* monoclinic barium calcium fluoroborate (BaCa(BO3)F) in Cm, (111) surface plane, top layer half a layer of Ba, then half a layer of F and O and, on the other side, top layer half a layer of F, then half a layer of Ba and O: r2SCAN averaged surface energy E_surf 0.71 J/m², mean surface stress (fxx + fyy)/2 (tension positive) 0.1 N/m
* hexagonal In3IrPtTi3 in P-6, (10-10) surface plane, top layer half a layer of TiIn, then In and Ir and, on the other side, top layer half a layer of TiIn, then In and Pt: r2SCAN averaged surface energy E_surf 1.50 J/m², mean surface stress (fxx + fyy)/2 (tension positive) 1.7 N/m
* hexagonal GdNiZn in P-62m, (10-10) surface plane, top layer Zn, then GdNiZn and, on the other side, top layer Ni, then Gd: r2SCAN averaged surface energy E_surf 1.35 J/m², mean surface stress (fxx + fyy)/2 (tension positive) 0.4 N/m
* tetragonal Os2Si2Yb in I4/mmm, (001) surface plane, top layer Yb, then Si and, on the other side, top layer Si, then 2 Os: r2SCAN averaged surface energy E_surf 1.64 J/m², mean surface stress (fxx + fyy)/2 (tension positive) 0.0 N/m
* orthorhombic Ga2Mg4Sr in Cmmm, (001) surface plane, top layer SrMg2, then Mg2Ga2 and, on the other side, top layer Mg2Ga2, then SrMg2: r2SCAN averaged surface energy E_surf 0.94 J/m², mean surface stress (fxx + fyy)/2 (tension positive) 0.2 N/m
* NbFeSb in F-43m, (111) surface, ending in Sb over Fe and, on the other side, ending in Nb over Fe: r2SCAN averaged surface energy E_surf 2.06 J/m², mean surface stress (fxx + fyy)/2 (tension positive) 2.0 N/m
* hexagonal LaPt2Zn3 in P6/mmm, (10-10) surface plane, top layer Pt, then 2 Zn and, on the other side, top layer LaZn, then Pt: r2SCAN averaged surface energy E_surf 1.22 J/m², mean surface stress (fxx + fyy)/2 (tension positive) 0.5 N/m
* Cu2ScO4 in I41/a, (211) surface, ending in O over O and ScO and, on the other side, ending in Cu over O: r2SCAN averaged surface energy E_surf 1.35 J/m², mean surface stress (fxx + fyy)/2 (tension positive) 3.0 N/m
* tetragonal FeGa5 in I4/mcm, (110) surface plane, top layer Ga, then FeGa and, on the other side, top layer 2 Ga, then Ga: r2SCAN averaged surface energy E_surf 0.84 J/m², mean surface stress (fxx + fyy)/2 (tension positive) 1.0 N/m
* orthorhombic In4LaNi in Cmcm, (010) surface plane, top layer 2 In, then In and, on the other side, top layer In, then La: r2SCAN averaged surface energy E_surf 0.92 J/m², mean surface stress (fxx + fyy)/2 (tension positive) 0.8 N/m
* tetragonal CuInSe4Sn in I-4, (001) surface plane, top layer half a layer of Sn, then 2 Se: r2SCAN+rVV10 averaged surface energy E_surf 0.57 J/m², mean surface stress (fxx + fyy)/2 (tension positive) 0.9 N/m
* half-Heusler NbRuSb in F-43m, (100) surface plane, top layer Ru, then NbSb and, on the other side, top layer NbSb, then Ru: r2SCAN averaged surface energy E_surf 2.35 J/m², mean surface stress (fxx + fyy)/2 (tension positive) 2.7 N/m
* triclinic MnN4Sr3 in P1, (010) surface plane, top layer Sr, then Sr and SrN3 and, on the other side, top layer Sr, then N and Sr: r2SCAN averaged surface energy E_surf 0.87 J/m², mean surface stress (fxx + fyy)/2 (tension positive) 1.7 N/m
* half-Heusler RhSnTa, (331) surface plane, top layer Sn, then Rh and, on the other side, top layer Ta, then Rh: r2SCAN averaged surface energy E_surf 2.30 J/m², mean surface stress (fxx + fyy)/2 (tension positive) 1.5 N/m
* BaPtAuSn2 in P4/nmm, (001) surface, ending in half a plane of Ba over Sn and, on the other side, ending in half a plane of Ba over Pt: r2SCAN averaged surface energy E_surf 0.92 J/m², mean surface stress (fxx + fyy)/2 (tension positive) 0.0 N/m
* tetragonal As4BeCdGe2 in I-4, (001) surface plane, top layer half a layer of CdGe, then 2 As: r2SCAN averaged surface energy E_surf 0.85 J/m², surface LUMO depth below the bulk conduction band minimum 0.26 eV, mean surface stress (fxx + fyy)/2 (tension positive) 1.6 N/m
* strontium-intercalated graphite (C6Sr), (0001) surface plane, top layer Sr, then 6 C and, on the other side, top layer 6 C, then Sr: r2SCAN averaged surface energy E_surf 0.35 J/m², mean surface stress (fxx + fyy)/2 (tension positive) 1.9 N/m
* cubic Cr2Te4Zn in Fd-3m, (111) surface plane, top layer Cr, then Zn and, on the other side, top layer Zn, then 3 Te: r2SCAN+rVV10 averaged surface energy E_surf 0.73 J/m², mean surface stress (fxx + fyy)/2 (tension positive) 0.0 N/m
* cubic Cu5Lu in F-43m, (100) surface plane, top layer half a layer of Cu, then Cu and, on the other side, top layer half a layer of Cu, then Lu: r2SCAN averaged surface energy E_surf 1.65 J/m², mean surface stress (fxx + fyy)/2 (tension positive) 1.2 N/m
* Bi3TiO7 in C2221, (111) surface, ending in O over Ti and, on the other side, ending in O over O and Bi2O: r2SCAN averaged surface energy E_surf 0.55 J/m², mean surface stress (fxx + fyy)/2 (tension positive) -0.3 N/m
* hexagonal Mo2SSe3 in P-6m2, (0001) surface plane, top layer S, then Mo and, on the other side, top layer Se, then Mo, Se, Se, Mo, Se and Se: r2SCAN+rVV10 averaged surface energy E_surf 0.20 J/m², energy per unit area to cleave the crystal 24.5 meV Å⁻², mean surface stress (fxx + fyy)/2 (tension positive) 0.0 N/m
* cubic Nb6PdRh in Pm-3, (100) surface plane, top layer Nb2Rh, then Nb and, on the other side, top layer Nb, then Nb2Pd: r2SCAN averaged surface energy E_surf 2.59 J/m², mean surface stress (fxx + fyy)/2 (tension positive) 3.0 N/m
* cubic GdInPt4 in F-43m, (111) surface plane, top layer In, then Pt and, on the other side, top layer 3 Pt, then Gd: r2SCAN averaged surface energy E_surf 1.42 J/m², mean surface stress (fxx + fyy)/2 (tension positive) 1.4 N/m
* triclinic Ga3In7 in P-1, (01-1) surface plane, top layer In, then In and Ga and, on the other side, top layer In, then Ga: r2SCAN averaged surface energy E_surf 0.50 J/m², mean surface stress (fxx + fyy)/2 (tension positive) 0.9 N/m
* tetragonal AgCuGeTe4Zn in I-4, (001) surface plane, top layer AgCu, then 2 Te and, on the other side, top layer 2 Te, then ZnGe: r2SCAN+rVV10 averaged surface energy E_surf 0.60 J/m², mean surface stress (fxx + fyy)/2 (tension positive) 0.2 N/m
* orthorhombic Cu4Lu3Si4 in Immm, (001) surface plane, top layer half a layer of Lu, then 2 Cu and, on the other side, top layer half a layer of Lu, then LuSi2: r2SCAN averaged surface energy E_surf 1.74 J/m², mean surface stress (fxx + fyy)/2 (tension positive) 1.0 N/m
* monoclinic AsBeGeP in Cc, (001) surface plane, top layer half a layer of AsP, then BeGe: r2SCAN averaged surface energy E_surf 1.15 J/m², surface LUMO depth below the bulk conduction band minimum 0.46 eV, mean surface stress (fxx + fyy)/2 (tension positive) 1.0 N/m
* orthorhombic AlB8Ni9 in Cmcm, (111) surface plane, top layer Ni, then B and, on the other side, top layer B, then 3 B: r2SCAN averaged surface energy E_surf 2.22 J/m², mean surface stress (fxx + fyy)/2 (tension positive) 4.5 N/m
* tetragonal Nb3Si2 in P4/mbm, (110) surface plane, top layer Si, then Nb and, on the other side, top layer Nb2Si2, then Si: r2SCAN averaged surface energy E_surf 2.46 J/m², mean surface stress (fxx + fyy)/2 (tension positive) 2.0 N/m
* ν-samarium borate, (100) surface plane, top layer O, then O and Sm and, on the other side, top layer 2 O, then Sm: r2SCAN averaged surface energy E_surf 0.82 J/m², energy of occupied surface states above the valence band maximum 0.59 eV, surface LUMO depth below the bulk conduction band minimum 0.74 eV, mean surface stress (fxx + fyy)/2 (tension positive) 1.3 N/m
* orthorhombic SeZr2 in Pnnm, (110) surface plane, top layer Zr, then Se, Se (out of Zr2Se2) and SeZr2 and, on the other side, top layer Se, then Zr, SeZr2 (out of Zr2Se2) and Zr: r2SCAN averaged surface energy E_surf 1.40 J/m², mean surface stress (fxx + fyy)/2 (tension positive) 1.1 N/m
* Pd3Tl2S2 in R-3m, (10-11) surface, ending in PdTl over S and, on the other side, ending in S over Pd2Tl: r2SCAN averaged surface energy E_surf 0.81 J/m², mean surface stress (fxx + fyy)/2 (tension positive) 0.7 N/m